Simulation summary

When the (100) surface of VP in I41md (14.1 Å film) is calculated with CHGNet 0.3.0 (machine-learned potential), the surface energy σ is 1.6 J/m^2. We ran SG4 on a (110)-oriented film of GaMgRu (thickness ~14 Å, Al replacing the outermost Ga atoms) and found that its calculated VBM–CBM gap is 0.0 eV. We ran vdW-DF2 on the N(O) defect in monoclinic AgCu2O4 in C2/c (site fraction 1/16) and found that its density of states within about 0.4 eV of the Fermi energy is 0.385 states/eV per atom. When the (0 1 0) facet of monoclinic CaLa2O6Zr in P21/c (12.0-Å-thick slab) is calculated with r2SCAN meta-GGA, the electron affinity is 1.7 eV. We ran DFT (PBEsol) on the (1 0 0) facet of orthorhombic CoGeV in Pnma (11.9-Å-thick slab) and found that its density of states within about 0.2 eV of the Fermi energy is 0.744 states/eV per atom. When the Cl(S) defect (site 2 of 4) in monoclinic NbS4Te4W3 in Pm (site fraction 1/8) is calculated with r²SCAN+D3(BJ), the density of states within about 0.4 eV of the Fermi energy is 0.298 states/eV per atom. We ran DFT (PBEsol) on orthorhombic P2Ru3Ti in Pmc21 and found that its lowest optical phonon frequency at Γ (imaginary shown as negative) is 97.08 cm^-1. When the (1 1 0) facet of tetragonal GaIr2W in P4/mmm (8.0-Å-thick slab) is calculated with r2SCAN meta-GGA, the surface energy σ is 2.7 J/m^2. When Hf2ZrRu3Ge2Si in Amm2 is calculated with DFT (PBEsol) (remark: doubtful: the cell and its end members may not have kept one structure), the excess enthalpy over a mechanical mixture of P-62m Hf3Ru3Ge2Si and P-62m Zr3Ru3Ge2Si is 0.032 meV per atom. We ran HSE06 hybrid DFT on monoclinic N4Ta3W in C2 and found that its density of states within about 0.4 eV of the Fermi energy is 0.281 states/eV per atom and its excess enthalpy over a mechanical mixture of I41md WN and I41md TaN is 13.24 meV per atom. When the In(Al) defect in hexagonal AlAu in P-6m2 (x_In = 8.33%) is calculated with DFT (PBEsol), the density of states within about 0.4 eV of the Fermi energy is 0.274 states/eV per atom. When the neutral V(Fe) defect in cubic Fe2Mg in Fd-3m (Mg-rich limit, 24-atom supercell) is calculated with SevenNet-l3i5 (machine-learned potential), the defect formation energy is 0.8 eV. We ran optB88-vdW on Mo substituting for Hf in Hf2PSe2 in R-3m (1 in 14) and found that its density of states within about 0.4 eV of the Fermi energy is 0.265 states/eV per atom. We ran r²SCAN+SOC on monoclinic Ag2AuCu4In2 in C2/m and found that its average volume per atom is 16 A^3/atom. We ran DFT (PBEsol) on monoclinic GeNi5PtSi5 in Pm and found that its density of states within about 0.4 eV of the Fermi energy is 0.283 states/eV per atom. We ran HSE06 hybrid DFT on the Hf(Zr) defect in tetragonal O2PbZr2 in I4/mmm (x_Hf = 25%) and found that its density of states within about 0.4 eV of the Fermi energy is 0.341 states/eV per atom.